Simulation summary

## Ag₃Cu [Pm3̄m, no. 221]
HSE06 hybrid DFT results
N(E) within ~0.2 eV of EF: 0.227 states/eV per atom

## Zr2AgCd [P4/mmm], on the lattice of Zr2AgZn
LDA (VWN) results
remark: doubtful
N(E) within ~0.2 eV of EF: 1.103 states/eV per atom